Computed values

| crystal | case | functional | remark | core-level Hf 4f7/2 binding-energy shift (relative to Hf bonded to 12 C in gaseous HfCp2Me2) [eV] |
|---|---|---|---|---|
| hydroxylated monoclinic HfO2(-111) surface (2.3 terminal OH/nm², 2.3 bridging OH/nm²) | Hf atom (bonded to 12 C) of intact adsorbed HfCp2Me2, coverage 0.76 × 10¹⁴ cm⁻² | PBEsol ΔSCF on r2SCAN+rVV10 geometries | not checked against measurements; less sure for a transition metal in a compound | -0.02 |